formula, space group, theory, result
cubic Zn4P6N12Se, I-43m, r²SCAN, elastic constant (C11) 254 GPa; elastic constant (C12) 122 GPa; elastic constant (C44) 102 GPa
monoclinic NaCaSiO3(OH), P2_1, r²SCAN, elastic constant (C44) 51.8 GPa; elastic constant (C55) 57.4 GPa; elastic constant (C66) 54.3 GPa; elastic constant (C15) -0.5 GPa; elastic constant (C25) 9.0 GPa; elastic constant (C35) 12.4 GPa